formula  method  remark  result
LaAl₀.₂₅Sc₀.₇₅O₃/PbSnO₃ heterojunction, strained to LaAl₀.₂₅Sc₀.₇₅O₃ (001)  a dielectric-dependent hybrid + spin-orbit coupling  this method failed a lab check: barrier for electrons  conduction band offset ΔE_c (positive if lower in LaAl₀.₂₅Sc₀.₇₅O₃) -2.726 eV
Au3Cu on GaAs(001)  r²SCAN  -  interface energy per unit area 0.63 J m-2
P63/mmc Zr(10-10) on I4/mmm Ba4As2O(001)  r²SCAN+rVV10  this method failed a lab check: work of separation  separation work 1.64 J m-2
VRh₃/GaN(0001) Schottky contact  r²SCAN  -  interface energy per unit area 1.38 J m-2
In(101)/KTaO₃(110)  r²SCAN+rVV10  this method failed a lab check: a work of adhesion's change between two substrates  ideal work of separation (W_sep) 0.51 J m-2; interfacial work of adhesion (bounded above by 2γ of the metal) 0.51 J m-2; Young's contact angle 91 °
Pmmn CuTe(001) on Pnma Ir2Si(001)  r²SCAN+rVV10  -  separation work 1.63 J m-2; shortest interfacial contact distance 2.57 angstrom; work function of CuTe minus that of Ir₂Si -0.49 eV
cubic YPd₃(100)/cubic CaS(100) Schottky contact  r²SCAN+rVV10 with HSE06 band edges  this method failed a lab check: a barrier's change between two metals on one substrate  electron barrier height 0.90 eV; hole barrier height 2.50 eV
WSi₂N₄/Mo₀.₅W₀.₅Se₂ vdW heterojunction  r²SCAN+rVV10  -  binding energy per unit area 19.22 meV/Å²; interlayer spacing 3.385 angstrom; interface dipole potential step -0.146 eV
YLuO₃/KTaO₃ heterojunction, strained to KTaO₃ (001)  a dielectric-dependent hybrid + spin-orbit coupling  -  valence band offset ΔE_v (positive if lower in KTaO₃) 0.386 eV; calculated E_g(YLuO₃) 6.344 eV; calculated E_g(KTaO₃) 3.775 eV
chalcopyrite MgGeAs₂(110) grown on tetragonal ZnGeAs₂(110)  r²SCAN+rVV10  not checked against measurements  valence band offset ΔE_v (positive if lower in ZnGeAs₂) -0.38 eV; conduction band offset ΔE_c (positive if lower in ZnGeAs₂) 0.24 eV
tetragonal CdGeAs₂(100)/orthorhombic InGaN₂(100) [wurtzite (11-20)] stack  r²SCAN+rVV10  -  separation work 1.49 J m-2; shortest interfacial contact distance 1.86 angstrom; interfacial dipole energy -0.23 eV
VGe₂/4H-SiC(0001) Schottky contact  r²SCAN with HSE06 band edges  this method failed its lab check  electron barrier height 1.38 eV; hole barrier height 1.75 eV
orthorhombic MgSiN₂(010) grown on tetragonal BaWO₄(101)  r²SCAN+rVV10 with HSE06 band edges  -  valence band offset ΔE_v (positive if lower in BaWO₄) 2.35 eV; conduction band offset ΔE_c (positive if lower in BaWO₄) 1.73 eV
SiGe (Ge fraction 0.46875)/Si heterojunction, strained to Si (110)  HSE06 + spin-orbit coupling  -  conduction band offset ΔE_c (positive if lower in Si₀.₅₃₁₂₅Ge₀.₄₆₈₇₅) -0.106 eV; valence band offset ΔE_v (positive if lower in Si) 0.508 eV; calculated E_g(Si₀.₅₃₁₂₅Ge₀.₄₆₈₇₅) 0.720 eV; calculated E_g(Si) 1.123 eV
tetragonal BiOCl(001)/rutile RuO₂(110) stack  r²SCAN+rVV10  an idealized interface; this method failed its lab check  clamped-ion inverse interface capacitance 3.7 m²/F; interface contribution to EOT (frozen ions) 1.3 angstrom
hcp Os(101̄0)/orthorhombic Na₂PtO₂(011) stack  r²SCAN+rVV10  this method failed a lab check: work of separation  separation work 0.93 J m-2
cubic ZrRh₃(100)/hexagonal InN(101̄0) stack  r²SCAN+rVV10  -  shortest interfacial contact distance 2.09 angstrom; interfacial dipole energy 0.12 eV
rhombohedral MoS₂(0001) grown on tetragonal Sr₃Ti₂O₇(001)  r²SCAN+rVV10 with HSE06 band edges  -  valence band offset ΔE_v (positive if lower in Sr₃Ti₂O₇) -0.25 eV; conduction band offset ΔE_c (positive if lower in Sr₃Ti₂O₇) -2.29 eV
SiO₂–In₃Cd interface  r²SCAN  a learned potential made the glass  effective work function (EWF) 3.971 eV; vacuum work function of the separated metal slab 4.014 eV; unrelaxed interfacial separation energy per unit area 0.101 J m-2
fcc Al(100)/stannite Cu₂CdSnTe₄(001) stack  r²SCAN+rVV10  -  shortest interfacial contact distance 2.52 angstrom; interfacial dipole energy -0.16 eV
HfO₂–crystalline Mo₃WC₄ interface  r²SCAN  a learned potential made the glass; this method failed its lab check  effective work function (EWF) 4.329 eV
Ag(111)/PbF₂(110)  r²SCAN+rVV10 with HSE06 band edges  -  electron barrier height 2.50 eV
orthorhombic Ca₂Sn(101) grown on rhombohedral Ga₃PO₇(112̄0)  r²SCAN+rVV10 with HSE06 band edges  -  valence band offset ΔE_v (positive if lower in Ga₃PO₇) 4.64 eV; conduction band offset ΔE_c (positive if lower in Ga₃PO₇) -0.45 eV
Zr(0001)/MgO(001)  r²SCAN+rVV10  -  interfacial separation 2.38 angstrom